First-principles data

Calculations on a hydroxyl's H at an O vacancy holding two H (charge +2) in amorphous In-Ga-Zn oxide (In:Ga:Zn = 10:1:1) with r2SCAN (remark: such values missed their lab check, which had only other elements; a learned potential made the glass) yield a ²H C_Q magnitude (mean of 4 sites) of 0.232 MHz, a ²H nuclear quadrupole coupling constant C_Q (absolute value, minimum over 4 sites) of 0.127 MHz, a largest ²H NMR quadrupolar coupling magnitude C_Q in a set of 4 sites of 0.301 MHz and a 1σ spread in the magnitude of C_Q(²H) across 4 sites of 0.082 MHz.
With RPBE on rescaled rev-vdW-DF2 geometries, we obtain for Al in place of one Si atom 1.9 Å below the Si-terminated PtSi(011) surface (axes b < a < c) (remark: the same calculation in rev-vdW-DF2 missed its lab check on pure metals) an Al_Si defect formation energy with chemical potentials from solid Al and solid Si of -0.54 eV and an energy of segregation from the corresponding site 5.1 Å deep to this site (negative if favorable) of 0.26 eV.
With r²SCAN+rVV10, we obtain for one Ag atom on free-standing monolayer 1H-WSe2 with one W vacancy (where it lands from below) a Bader charge of Ag of 0.33 e, a local magnetic moment on the Ag atom from Hirshfeld partitioning of 0.04 Bohr magnetons, a M_tot of 1 Bohr magnetons, a minimum Ag–Se distance of 2.60 Å and a minimum Ag–W distance of 3.15 Å.
Calculations on the reaction HfCpCl3 → Hf(C5H5)Cl2* + Cl* (HfCpCl3 = trichloro(cyclopentadienyl)hafnium) at a full inhibitor layer of aniline (bound by aniline → C6H6N* + ½ H2; 1.9 per nm²), less one molecule per cell, on bare Ru(0001) (1.57 nm² cell) with r²SCAN+rVV10 (remark: an unconfirmed saddle) yield a transition-state Hf–Cl distance (reacting atoms) of 2.83 Å and a transition-state Cl–Ru distance (reacting atoms) of 2.41 Å.
With HSE06-D3(BJ)//r²SCAN+rVV10, we obtain for tetrakis(dimethylamido)hafnium adsorbed on a full inhibitor layer of 2,2,6,6-tetramethyl-3,5-heptanedione (enol) (bound by Hthd + NH2* → C11H19O2* + NH3; 1.7 per nm²) on NH₂/NH-terminated amorphous Si₃N₄ (4.3 NH₂/nm², 4.3 NH/nm²) (cell footprint 1.16 nm²) (remark: not checked against measurements; one patch of a glass that a learned potential made; the slab has a lower form) an E_ads of the molecule (negative = bound) of -0.69 eV.
With LAK on r²SCAN geometries, we obtain for a Zn atom (bonded to 5 O; 3.50 Å from the defect) at an O vacancy holding one H (charge +1; as H on metal; the missing O was bonded to 1 In, 1 Ga and 1 Zn; nearest metals Ga at 1.9 Å, Zn at 2.3 Å, In at 2.6 Å, Zn at 3.0 Å and In at 3.5 Å) in amorphous In-Ga-Zn oxide (In:Ga:Zn = 4:2:3) (remark: such values missed their lab check; a learned potential made the glass) a ⁶⁷Zn quadrupole coupling C_Q (eQV_zz/h) of -8.9 MHz.
Calculations on Zn-V co-doped wurtzite AlN with 4.17% Zn and 2.08% V on the cation sites (unstressed, disorder represented by a single Al₄₅Zn₂VN₄₈ quasirandom cell) with HSE06 yield a κ⊥ (static, perpendicular to c, fixed strain) of 8.22 and an ε33^S (static) of 9.88.
With transition-state theory on PBEsol, we obtain for one adsorbed Rh atom at a B-type step (triangular microfacet) of Rh(111) with an alternating Rh–Zn step edge (remark: the same calculation in r2SCAN+rVV10 missed its lab check on barriers; the adatom is metastable, as it's lower once it enters or rearranges the surface; the added element's arrangement is assumed) an edge-diffusion jump rate per path along the base of the step at 25 °C of 70 s⁻¹, an edge-diffusion jump rate per path along the base of the step at 100 °C of 8600 s⁻¹, an edge-diffusion jump rate per path along the base of the step at 250 °C of 2.1e+06 s⁻¹ and an edge-diffusion jump rate per path along the base of the step at 400 °C of 4.3e+07 s⁻¹.